Computed values

crystal & space group & system & theory & result \\
\hline
Co$_4$CaAs$_2$ & - & (100)-oriented slab, ~14 Å thick, indexed on the ordered crystal's axes, outermost As replaced by Sb & PBEsol & mean distance to the nearest neighbour 2.407 Å; height between the outermost atoms 14.83 Å; distance from a replaced site to the nearest atom of the rest of the film 2.455 Å \\
RhHf$_3$S$_6$ & R-3 & (11-20) face, slab thickness = 6.1 Å & r2SCAN & mean distance to the nearest neighbour 2.412 Å; distance between the film's outermost nuclei 5.822 Å; shortest distance between two atoms 2.344 Å \\
Al$_4$CuPdSc$_2$ & Amm2 & (010) face, slab thickness = 10.3 Å & r2SCAN & mean distance to the nearest neighbour 2.548 Å; distance between the film's outermost nuclei 8.373 Å; shortest distance between two atoms 2.460 Å \\
ordered In$_{0.5}$Al$_{1.5}$NP & P3m1 & (11-20) face, slab thickness = 7.0 Å & PBEsol & mean distance to the nearest neighbour 2.023 Å; distance between the film's outermost nuclei 6.734 Å; shortest distance between two atoms 1.815 Å \\
AgV$_3$S$_6$ & R-3 & (11-20) face, slab thickness = 5.5 Å & PBEsol & mean distance to the nearest neighbour 2.254 Å; distance between the film's outermost nuclei 5.239 Å; shortest distance between two atoms 2.191 Å \\
CoV$_2$BaO$_8$ & P-3 & (11-20) face, slab thickness = 7.7 Å & r2SCAN & mean distance to the nearest neighbour 1.770 Å; distance between the film's outermost nuclei 7.841 Å; shortest distance between two atoms 1.598 Å \\
Pb$_3$Se$_2$Te & P2/m & (110) face, slab thickness = 11.4 Å & HSE06 & mean distance to the nearest neighbour 2.924 Å; distance between the film's outermost nuclei 10.64 Å; shortest distance between two atoms 2.756 Å \\
Al$_2$Co$_3$Mo$_3$ & R32 & (10-10) face, slab thickness = 4.0 Å & r2SCAN & mean distance to the nearest neighbour 2.357 Å; distance between the film's outermost nuclei 2.566 Å; shortest distance between two atoms 2.238 Å \\
AlZnPdRh & P4mm & (110) face, slab thickness = 4.3 Å & r2SCAN & mean distance to the nearest neighbour 2.533 Å; distance between the film's outermost nuclei 2.272 Å; shortest distance between two atoms 2.478 Å \\
GaPt$_2$CaSi & P4/nmm & (100) face, slab thickness = 8.3 Å & r2SCAN & mean distance to the nearest neighbour 2.550 Å; distance between the film's outermost nuclei 6.494 Å; shortest distance between two atoms 2.347 Å \\
nickel stannate & R-3 & (10-11) face, slab thickness = 8.6 Å & r2SCAN & mean distance to the nearest neighbour 1.973 Å; distance between the film's outermost nuclei 8.133 Å; shortest distance between two atoms 1.847 Å \\
In$_2$CuPSe$_2$ & I-4m2 & (100) face, slab thickness = 8.2 Å & r2SCAN & mean distance to the nearest neighbour 2.465 Å; distance between the film's outermost nuclei 7.012 Å; shortest distance between two atoms 2.343 Å \\
In$_4$MgCa$_3$ & P4/mmm & (110) face, slab thickness = 7.9 Å & r2SCAN & mean distance to the nearest neighbour 3.205 Å; shortest distance between two atoms 3.031 Å \\
Sn$_2$IrEu & Cmcm & (001) face, slab thickness = 15.0 Å & PBEsol & mean distance to the nearest neighbour 2.781 Å; distance between the film's outermost nuclei 14.03 Å; shortest distance between two atoms 2.672 Å \\
Au3InGaSb & - & (100) film, about 8 Å thick (on the ordered crystal's own axes), with Cd for the outermost In & PBEsol & mean distance to the nearest neighbour 2.672 Å; height between the outermost atoms 6.189 Å; distance from a replaced site to the nearest atom of the rest of the film 2.728 Å \\
Ca$_2$SrBa$_3$ & P4/mmm & (110) face, slab thickness = 13.2 Å & r2SCAN & mean distance to the nearest neighbour 4.018 Å; distance between the film's outermost nuclei 10.63 Å; shortest distance between two atoms 3.949 Å \\
InPtMg & F-43m & (110) face, slab thickness = 8.9 Å & r2SCAN & mean distance to the nearest neighbour 2.669 Å; distance between the film's outermost nuclei 6.763 Å; shortest distance between two atoms 2.651 Å \\
Nb$_2$PtTe$_6$ & C2/m & nanosheet, 1 monolayer & r2SCAN+rVV10 & mean distance to the nearest neighbour 2.713 Å; height between the outermost atoms 4.255 Å; lattice constant a 3.574 Å; lattice constant b 20.10 Å \\
PdPtCo$_2$ & P4/mmm & (110) face, slab thickness = 5.6 Å & r2SCAN & mean distance to the nearest neighbour 2.602 Å; distance between the film's outermost nuclei 3.914 Å; shortest distance between two atoms 2.559 Å \\
Mg3La4Co2 & P2/m & (110) surface, 9.9 Å film & r2SCAN & mean distance to the nearest neighbour 2.601 Å; distance between the film's outermost nuclei 9.415 Å; shortest distance between two atoms 2.163 Å \\
Sn$_3$Au$_3$Ca & P2$_1$/m & (110) face, slab thickness = 8.0 Å & r2SCAN & mean distance to the nearest neighbour 2.788 Å; distance between the film's outermost nuclei 7.711 Å; shortest distance between two atoms 2.720 Å \\
Al$_3$AgNi & R3m & (11-20) face, slab thickness = 7.1 Å & r2SCAN & mean distance to the nearest neighbour 2.549 Å; distance between the film's outermost nuclei 5.671 Å; shortest distance between two atoms 2.288 Å \\
SnGeSeTe & Cc & (010) surface, 8.4 Å film & PBEsol & mean distance to the nearest neighbour 2.679 Å; distance between the film's outermost nuclei 6.481 Å; shortest distance between two atoms 2.550 Å \\
Al$_4$Pt$_2$Rh & R-3m & (10-11) face, slab thickness = 10.8 Å & r2SCAN & mean distance to the nearest neighbour 2.482 Å; distance between the film's outermost nuclei 9.591 Å; shortest distance between two atoms 2.433 Å \\